formula	space group	case	method	remark	result
(101̄0) Fe₂Si surface	P6̄2m	5.6 Å slab	r²SCAN	-	density of states within about 0.2 eV of the Fermi level 0.649 states/eV per atom; spin polarisation near the Fermi level -34.42 %; largest spin moment on one atom 2.791 μB
TlMnCl3	Pnma	(010) surface, 5.6 Å film	r²SCAN	-	ionization energy 6.51 eV
Ti₂MoSb	P4/mmm	-	PET-OMat-S (machine-learned potential)	-	bulk modulus 140 GPa
WAs2	C2/m	Pt substituting for W, 16.7% Pt	HSE06	-	density of states within about 0.4 eV of the Fermi level 0.277 states/eV per atom
MgCr₅Se₈	F4̄3m	-	r²SCAN	-	volume 21.6 Å³ per atom
(001) NiSe₂ surface	I4₁/amd	9.7 Å slab	SOGGA	-	work function 4.82 eV
PtAl₂	-	(311) thin film, roughly 7 angstroms thick	HISS	-	computed band gap 0.00 eV
Ba₃Se₂Po	P3̄m1	-	HISS+SOC	-	computed band gap 1.60 eV
MnFe	P-6m2	-	PBEsol+SOC	-	computed band gap 0.00 eV
HfPt₂S₃Se₃	P3m1	Sb_Se defect (site 2 of 3), 1-in-12 replacement	PBEsol	doubtful	net spin moment of the cell 0.333 μB; largest spin moment on one atom 0.148 μB
Y2PtTe	R-3m	(11-20) surface, 8.2 Å film	PBEsol	-	surface energy 1.01 J/m²
CsCl-type FeSi	-	Ag_Fe defect, with 12.5% silver	r²SCAN	-	lattice constant a 2.793 Å; mean distance from the doped site to its 8 nearest neighbours 2.530 Å; change in volume per atom 7.429 %